Computed values

When the Ti–Ti solute pair (both atoms on Ir lattice sites) in Ir (space group Fm3̄m) (108-site supercell, pair separation 4.73 Å, lattice-site separation 4.72 Å, 2 common host neighbors) is calculated with PBEsol on rescaled r2SCAN geometries (remark: the same calculation in r2SCAN missed its lab check on indium's pairs in Cu and Ag; the interaction reaches far, so further shells and periodic images may matter), the binding energy E_b (positive values indicate an attractive interaction) is -0.100 eV.

We ran HSE06+rVV10 on r2SCAN+rVV10 geometries on Ag adatom on free-standing graphene with a divacancy (remark: the same calculation in r2SCAN+rVV10 missed its lab check) and found that its E_b at the lowest-energy site, relative to the free atom (positive = bound) is 2.85 eV, its saddle-point energy for passing through, measured from the free-atom limit is -0.64 eV, its lowest-energy-site energy with respect to an adatom on the pristine monolayer is -2.67 eV and its energy at the through-sheet saddle point with respect to an adatom on the defect-free sheet is -0.46 eV.

We ran rev-vdW-DF2 on r2SCAN+rVV10 geometries on free-standing monolayer 1H-MoS₂ with three empty S columns encircling one ring and one adsorbed Pd atom (remark: the same calculation in r2SCAN+rVV10 missed its lab check) and found that its E_b at the lowest-energy site, relative to the free atom (positive = bound) is 4.64 eV, its saddle-point energy for passing through, measured from the free-atom limit is -2.99 eV, its lowest-energy-site energy with respect to an adatom on the pristine monolayer is -2.29 eV and its energy at the through-sheet saddle point with respect to an adatom on the defect-free sheet is -0.65 eV.

We ran rev-vdW-DF2 on r2SCAN+rVV10 geometries on Ni adatom on free-standing 1H-WSe₂ monolayer with a WSe_3 vacancy cut from the upper face, one W removed with three of its Se neighbours (remark: the same calculation in r2SCAN+rVV10 missed its lab check) and found that its E_b at the lowest-energy site, relative to the free atom (positive = bound) is 5.15 eV and its lowest-energy-site energy with respect to an adatom on the pristine monolayer is -2.37 eV.

When one Ta atom on free-standing monolayer 1H-TaS2 with one Ta vacancy is calculated with RPBE on rev-vdW-DF2 geometries (remark: the same calculation in r2SCAN+rVV10 missed its lab check), the E_b at the lowest-energy site, relative to the free atom (positive = bound) is 12.84 eV and the lowest-energy-site energy with respect to an adatom on the pristine monolayer is -6.46 eV.

When a single Hf adatom on suspended graphene with a six-atom vacancy formed by removing one hexagonal ring is calculated with HSE06+rVV10 on r2SCAN+rVV10 geometries (remark: the same calculation in r2SCAN+rVV10 missed its lab check), the E_b at the lowest-energy site, relative to the free atom (positive = bound) is 10.58 eV and the lowest-energy-site energy with respect to an adatom on the pristine monolayer is -8.95 eV.

We ran rev-vdW-DF2 on r2SCAN+rVV10 geometries on single Ni atom on free-standing graphene with a six-atom vacancy (one ring removed) whose 6 edge atoms are substituted by O (remark: the same calculation in r2SCAN+rVV10 missed its lab check) and found that its E_b at the lowest-energy site, relative to the free atom (positive = bound) is 1.45 eV and its lowest-energy-site energy with respect to an adatom on the pristine monolayer is 0.06 eV.

When one Hf atom on free-standing pristine monolayer 1T-TiS2 is calculated with HSE06+rVV10 on r2SCAN+rVV10 geometries (remark: the same calculation in r2SCAN+rVV10 missed its lab check; a lower state that displaces an atom of the sheet isn't counted), the E_b at the lowest-energy site, relative to the free atom (positive = bound) is 6.80 eV.

When single K atom on Se-deficient freestanding monolayer 1T-HfSe₂, with a closest pair of Se atoms removed from the top and bottom surfaces is calculated with r2SCAN+rVV10 (remark: this method missed its lab check; the empty opening is metastable), the E_b at the lowest-energy site, relative to the free atom (positive = bound) is 2.44 eV, the saddle-point energy for passing through, measured from the free-atom limit is -0.09 eV, the adsorption energy at the most stable site relative to bulk K, negative if more stable than the bulk is -1.52 eV, the E_f of the penetration transition state (μ_K = bulk K) is 0.83 eV, the lowest-energy-site energy with respect to an adatom on the pristine monolayer is 0.23 eV and the energy at the through-sheet saddle point with respect to an adatom on the defect-free sheet is 2.57 eV.

When one Bi atom on free-standing monolayer 1H-MoSe2 with two neighbouring empty Se columns is calculated with rev-vdW-DF2 on r2SCAN+rVV10 geometries (remark: the same calculation in r2SCAN+rVV10 missed its lab check), the E_b at the lowest-energy site, relative to the free atom (positive = bound) is 3.28 eV, the saddle-point energy for passing through, measured from the free-atom limit is -1.24 eV, the lowest-energy-site energy with respect to an adatom on the pristine monolayer is -2.89 eV and the energy at the through-sheet saddle point with respect to an adatom on the defect-free sheet is -0.85 eV.

When one Ag atom on free-standing monolayer h-BN with a single B vacancy, at 2% biaxial tension is calculated with RPBE on r2SCAN+rVV10 geometries (remark: the same calculation in r2SCAN+rVV10 missed its lab check), the E_b at the lowest-energy site, relative to the free atom (positive = bound) is 2.89 eV, the saddle-point energy for passing through, measured from the free-atom limit is -1.71 eV, the lowest-energy-site energy with respect to an adatom on the pristine monolayer is -3.10 eV and the energy at the through-sheet saddle point with respect to an adatom on the defect-free sheet is -1.92 eV.

When the Mn-Mn pair (Mn on Al's site) in Al (space group Fm-3m) (108-site supercell, 3.96 Å apart, on lattice sites 3.99 Å apart, sharing 4 host neighbours, parallel moments) is calculated with r²SCAN (remark: this method missed its lab check on indium's pairs in Cu and Ag; may not be converged with the k-mesh), the binding energy E_b (positive values indicate an attractive interaction) is 0.022 eV.

When one Zr atom on free-standing monolayer 1H-WS2 with two S vacancies, one in each face and as close as they can be is calculated with rev-vdW-DF2 on r2SCAN+rVV10 geometries (remark: the same calculation in r2SCAN+rVV10 missed its lab check), the E_b at the lowest-energy site, relative to the free atom (positive = bound) is 5.99 eV, the saddle-point energy for passing through, measured from the free-atom limit is -1.05 eV, the lowest-energy-site energy with respect to an adatom on the pristine monolayer is -3.49 eV and the energy at the through-sheet saddle point with respect to an adatom on the defect-free sheet is 1.45 eV.

When the F-S pair (F on Cu's site and S on Cu's site) in Cu (space group Fm-3m) (108-site supercell, 3.02 Å apart, on lattice sites 3.57 Å apart, sharing 4 host neighbours) is calculated with PBEsol on rescaled r2SCAN geometries (remark: the same calculation in r2SCAN missed its lab check on indium's pairs in Cu and Ag), the binding energy E_b (positive values indicate an attractive interaction) is 0.244 eV.

We ran HSE06+rVV10 on r2SCAN+rVV10 geometries on one Rh atom on free-standing monolayer 1T-PtS2 with two S vacancies, one in each face and as close as they can be (remark: the same calculation in r2SCAN+rVV10 missed its lab check; the empty opening is metastable) and found that its E_b at the lowest-energy site, relative to the free atom (positive = bound) is 4.62 eV, its saddle-point energy for passing through, measured from the free-atom limit is -2.53 eV, its lowest-energy-site energy with respect to an adatom on the pristine monolayer is -2.12 eV and its energy at the through-sheet saddle point with respect to an adatom on the defect-free sheet is -0.03 eV.

We ran RPBE on r2SCAN+rVV10 geometries on one In atom on unsupported monolayer h-BN with one missing N atom (remark: the same calculation in r2SCAN+rVV10 missed its lab check) and found that its E_b at the lowest-energy site, relative to the free atom (positive = bound) is 1.41 eV, its saddle-point energy for passing through, measured from the free-atom limit is 4.06 eV, its lowest-energy-site energy with respect to an adatom on the pristine monolayer is -1.51 eV and its energy at the through-sheet saddle point with respect to an adatom on the defect-free sheet is 3.96 eV.

We ran RPBE on rev-vdW-DF2 geometries on Ga/1H-TaS₂ free-standing monolayer with one S2 double vacancy, both S atoms of a column removed (one Ga atom) (remark: the same calculation in r2SCAN+rVV10 missed its lab check) and found that its E_b at the lowest-energy site, relative to the free atom (positive = bound) is 2.31 eV, its saddle-point energy for passing through, measured from the free-atom limit is -0.76 eV, its lowest-energy-site energy with respect to an adatom on the pristine monolayer is 0.37 eV and its energy at the through-sheet saddle point with respect to an adatom on the defect-free sheet is 1.91 eV.

We ran rev-vdW-DF2 on r2SCAN+rVV10 geometries on Cu single atom + V_S(top) in free-standing GaS monolayer (remark: the same calculation in r2SCAN+rVV10 missed its lab check) and found that its E_b at the lowest-energy site, relative to the free atom (positive = bound) is 2.41 eV, its saddle-point energy for passing through, measured from the free-atom limit is -0.83 eV, its lowest-energy-site energy with respect to an adatom on the pristine monolayer is -1.53 eV and its energy at the through-sheet saddle point with respect to an adatom on the defect-free sheet is 0.05 eV.

When single Li atom on S-deficient freestanding monolayer 1T-PtS₂, with a closest pair of S atoms removed from the top and bottom surfaces is calculated with HSE06+rVV10 on r2SCAN+rVV10 geometries (remark: the same calculation in r2SCAN+rVV10 missed its lab check; the empty opening is metastable), the E_b at the lowest-energy site, relative to the free atom (positive = bound) is 3.32 eV, the saddle-point energy for passing through, measured from the free-atom limit is -1.72 eV, the lowest-energy-site energy with respect to an adatom on the pristine monolayer is -1.22 eV and the energy at the through-sheet saddle point with respect to an adatom on the defect-free sheet is 0.38 eV.

When one In atom on free-standing monolayer 1T-TiS2 with one S vacancy in the upper face is calculated with r2SCAN+rVV10 (remark: this method missed its lab check), the E_b at the lowest-energy site, relative to the free atom (positive = bound) is 2.96 eV, the saddle-point energy for passing through, measured from the free-atom limit is -0.09 eV, the adsorption energy at the most stable site relative to bulk In, negative if more stable than the bulk is -0.31 eV, the E_f of the penetration transition state (μ_In = bulk In) is 2.55 eV, the lowest-energy-site energy with respect to an adatom on the pristine monolayer is 0.01 eV and the energy at the through-sheet saddle point with respect to an adatom on the defect-free sheet is 2.88 eV.

When single Bi atom on S-deficient freestanding monolayer 1T-TiS₂, with a closest pair of S atoms removed from the top and bottom surfaces is calculated with rev-vdW-DF2 on r2SCAN+rVV10 geometries (remark: the same calculation in r2SCAN+rVV10 missed its lab check; the empty opening is metastable), the E_b at the lowest-energy site, relative to the free atom (positive = bound) is 2.31 eV, the saddle-point energy for passing through, measured from the free-atom limit is -0.92 eV, the lowest-energy-site energy with respect to an adatom on the pristine monolayer is -0.55 eV and the energy at the through-sheet saddle point with respect to an adatom on the defect-free sheet is 0.83 eV.

We ran rev-vdW-DF2 on r2SCAN+rVV10 geometries on one Y atom on free-standing pristine monolayer InSe (remark: the same calculation in r2SCAN+rVV10 missed its lab check; may not be converged; a lower state that displaces an atom of the sheet isn't counted) and found that its E_b at the lowest-energy site, relative to the free atom (positive = bound) is 4.45 eV.

When one iron atom on an unsupported 1T-phase SnS₂ monolayer with one sulfur vacancy on the upper side is calculated with r2SCAN+rVV10 (remark: this method missed its lab check), the E_b at the lowest-energy site, relative to the free atom (positive = bound) is 4.80 eV, the saddle-point energy for passing through, measured from the free-atom limit is -2.45 eV, the adsorption energy at the most stable site relative to bulk Fe, negative if more stable than the bulk is 0.09 eV, the E_f of the penetration transition state (μ_Fe = bulk Fe) is 2.44 eV, the lowest-energy-site energy with respect to an adatom on the pristine monolayer is -1.14 eV and the energy at the through-sheet saddle point with respect to an adatom on the defect-free sheet is 1.21 eV.

We ran r2SCAN+rVV10 on one Cr atom on free-standing graphene with a four-atom hole (one C and its three neighbours) (remark: this method missed its lab check) and found that its E_b at the lowest-energy site, relative to the free atom (positive = bound) is 3.41 eV, its adsorption energy at the most stable site relative to bulk Cr, negative if more stable than the bulk is 0.34 eV and its lowest-energy-site energy with respect to an adatom on the pristine monolayer is -2.99 eV.

We ran r2SCAN+rVV10 on one Cs atom on unsupported monolayer h-BN with one missing B atom (remark: this method missed its lab check) and found that its E_b at the lowest-energy site, relative to the free atom (positive = bound) is 4.29 eV, its saddle-point energy for passing through, measured from the free-atom limit is 3.81 eV, its adsorption energy at the most stable site relative to bulk Cs, negative if more stable than the bulk is -3.51 eV, its E_f of the penetration transition state (μ_Cs = bulk Cs) is 4.59 eV, its lowest-energy-site energy with respect to an adatom on the pristine monolayer is -4.01 eV and its energy at the through-sheet saddle point with respect to an adatom on the defect-free sheet is 4.09 eV.

When one Au atom on free-standing intact monolayer h-BN under 2% biaxial tension is calculated with rev-vdW-DF2 on r2SCAN+rVV10 geometries (remark: the same calculation in r2SCAN+rVV10 missed its lab check), the E_b at the lowest-energy site, relative to the free atom (positive = bound) is 0.40 eV and the saddle-point energy for passing through, measured from the free-atom limit is 7.55 eV.

We ran HSE06+rVV10 on r2SCAN+rVV10 geometries on single Ti atom on S-deficient freestanding monolayer 1T-PtS₂, with a closest pair of S atoms removed from the top and bottom surfaces (remark: the same calculation in r2SCAN+rVV10 missed its lab check; the empty opening is metastable; a lower state that displaces an atom of the sheet isn't counted) and found that its E_b at the lowest-energy site, relative to the free atom (positive = bound) is 5.95 eV.

We ran RPBE on r2SCAN+rVV10 geometries on one Na atom on free-standing pristine monolayer h-BN (remark: the same calculation in r2SCAN+rVV10 missed its lab check) and found that its E_b at the lowest-energy site, relative to the free atom (positive = bound) is -0.02 eV and its saddle-point energy for passing through, measured from the free-atom limit is 9.03 eV.

When a single Mg adatom on suspended graphene with a tetravacancy made by removing one C atom and its three neighbours, each of its 6 edge atoms terminated by one H is calculated with HSE06+rVV10 on r2SCAN+rVV10 geometries (remark: the same calculation in r2SCAN+rVV10 missed its lab check), the E_b at the lowest-energy site, relative to the free atom (positive = bound) is 0.39 eV, the saddle-point energy for passing through, measured from the free-atom limit is 0.69 eV, the lowest-energy-site energy with respect to an adatom on the pristine monolayer is -0.22 eV and the energy at the through-sheet saddle point with respect to an adatom on the defect-free sheet is 0.86 eV.

When Pb adatom on free-standing graphene with a 21.8° tilt grain boundary of pentagon-heptagon pairs is calculated with RPBE on r2SCAN+rVV10 geometries (remark: the same calculation in r2SCAN+rVV10 missed its lab check), the E_b at the lowest-energy site, relative to the free atom (positive = bound) is 0.32 eV, the saddle-point energy for passing through, measured from the free-atom limit is 8.82 eV, the lowest-energy-site energy with respect to an adatom on the pristine monolayer is -0.35 eV and the energy at the through-sheet saddle point with respect to an adatom on the defect-free sheet is 8.79 eV.

When K (single atom) / free-standing pristine 1L 1T-PtS₂ is calculated with HSE06+rVV10 on r2SCAN+rVV10 geometries (remark: the same calculation in r2SCAN+rVV10 missed its lab check), the E_b at the lowest-energy site, relative to the free atom (positive = bound) is 2.10 eV and the saddle-point energy for passing through, measured from the free-atom limit is 4.56 eV.

When one Co atom on free-standing monolayer 1T-HfS2 with two S vacancies, one in each face and as close as they can be is calculated with rev-vdW-DF2 on r2SCAN+rVV10 geometries (remark: the same calculation in r2SCAN+rVV10 missed its lab check; may not be converged), the E_b at the lowest-energy site, relative to the free atom (positive = bound) is 5.26 eV, the saddle-point energy for passing through, measured from the free-atom limit is -3.62 eV, the lowest-energy-site energy with respect to an adatom on the pristine monolayer is -1.28 eV and the energy at the through-sheet saddle point with respect to an adatom on the defect-free sheet is 0.36 eV.